Computed values

compound & space group & system & functional & remark & result \\
\hline
NbWMo$_{2}$S$_{8}$ & P3m1 & +1.5% [1$\bar{1}$00] uniaxial strain, lateral dimensions fixed & GFN1-xTB (tight binding) & - & density of states within about 0.4 eV of the Fermi level 0.238 states/eV per atom; energy relative to the unstrained cell 1.884 meV/atom; uniaxial stress, positive in tension 2.222 GPa \\
CuPt-ordered In$_{2}$AsSb & - & - & r2SCAN & doubtful: it includes the strain energy of another functional's geometry & energy of formation -0.3 eV per atom \\
SiZr$_{2}$TiO$_{8}$ & Pmm2 & - & LDA & doubtful & hole mass (harmonic mean over directions) 1.879 m_e \\
RuNi2Cu2 & C2/m & +3% biaxial strain in the (100) plane & PBE & - & density of states within about 0.2 eV of the Fermi level 1.047 states/eV per atom; spin polarisation near the Fermi level -23.83 %; largest spin moment on one atom 1.051 μB \\
NiW & P4/mmm & - & PBEsol & without LO-TO splitting & top optical phonon 225 cm⁻¹ \\
TiZrSi$_{2}$O$_{8}$ & I$\bar{4}$m2 & same cell size and shape as HfZrSi$_{2}$O$_{8}$ & LDA & - & hole mass (harmonic mean over directions) 2.200 m_e \\
HfSiC$_{2}$ & R3m & - & SevenNet-l3i5+D3(BJ) (machine-learned potential) & - & elastic constant C44 20.24 GPa; Poisson's ratio (Hill average) 0.361; longitudinal speed of sound in a polycrystal 5.593 km/s; transverse speed of sound in a polycrystal 2.610 km/s; elastic Debye temperature 371.6 K \\
LaOI & P4/nmm & - & PBEsol & - & lowest optical phonon at the zone centre (negative if imaginary) 59.06 cm⁻¹; mean electronic relative permittivity 4.943; long-wavelength refractive index (mean over directions) 2.223; birefringence (extraordinary less ordinary index) -0.169 \\
WSe$_{2}$ & - & sheet, +1% in-plane biaxial strain & PBE & - & energy relative to the unstrained cell 2.756 meV/atom; mean in-plane stress, positive in tension 1.363 N/m \\
ZrSiC2 & P63mc & - & RPBE & - & mean electron mass 0.23 electron masses \\
L10 NiZn & P4/mmm & uniaxially strained by +1% along [110] & PBE & - & lowest optical phonon at the zone centre (negative if imaginary) 205.9 cm⁻¹ \\
In$_{2}$CO & R$\bar{3}$m & - & PBEsol & - & lattice constant a 3.382 Å; lattice constant c 16.27 Å; density 7.964 g/cm³; mean distance to the nearest neighbour 2.349 Å \\
HfCd2 & P63/mmc & +2% biaxial strain in the (0001) plane & PBE & - & density of states within about 0.4 eV of the Fermi level 0.969 states/eV per atom; energy relative to the unstrained cell 8.667 meV/atom; mean in-plane stress, positive in tension 2.841 GPa \\
Sc3InN4 & C2/m & +1.6% biaxial strain in the (100) plane & PBE & - & calculated band gap 0.9 eV \\
B2 WMo & - & - & PBE & without LO-TO splitting & top optical phonon 182 cm⁻¹ \\
Ti$_{3}$Ir$_{3}$GeSi$_{2}$ & P$\bar{6}$2m & - & PET-OMat-S (machine-learned potential) & - & bulk modulus 200 GPa \\